Calculated properties

| crystal | symmetry | case | functional | result |
|---|---|---|---|---|
| tetragonal Co3Ga2Sb | P4/nmm | - | r2SCAN | energy of formation 0.01 eV per atom |
| trigonal CsNi3Ge3 | P-3m1 | scheme: MBD-FI, parts: layers | HSE06 without dispersion (on r2SCAN+rVV10's structures) | exfoliation energy in HSE06 without a dispersion term 6.4 meV/Å² |
| triclinic KNaSb2F10 | P1 | - | r2SCAN+rVV10 | bulk modulus 19 GPa |
| triclinic Na3AuTe2Br12 | P-1 | - | r2SCAN+rVV10 | calculated band gap 2.15 eV |